Computed values

[r2SCAN meta-GGA] yttrium zirconium oxide (Y2ZrO5) (#15), (10-1) surface (remark: perhaps lowered by a distortion): surface energy per unit area = 1.32 J/m²
[r2SCAN meta-GGA] Mg5NiPt6 (Immm), (001) surface: surface energy per unit area = 1.59 J/m²
[DFT (PBEsol)] niobium chromium silicide (Nb4CrSi3) (#140), (321) surface, non-spin-polarized: surface energy per unit area = 2.62 J/m²
[r2SCAN meta-GGA] thallium protactinium oxide (TlPaO3) (#221), (100) surface (remark: may be polar): surface energy per unit area = 1.34 J/m²
[r2SCAN meta-GGA] Ga2Te3 (Cc), (021) surface: surface energy per unit area = 0.36 J/m²
[DFT (PBEsol)] (201) B20 RuGe surface: surface energy per unit area = 2.04 J/m²
[r2SCAN+rVV10] (101) rubidium pentafluoroaluminate surface (#123): surface energy per unit area = 0.45 J/m²
[r2SCAN+rVV10] copper tantalum niobium telluride (Cu6TaNbTe8) (#115), (001) surface (remark: may be polar): surface energy per unit area = 0.64 J/m²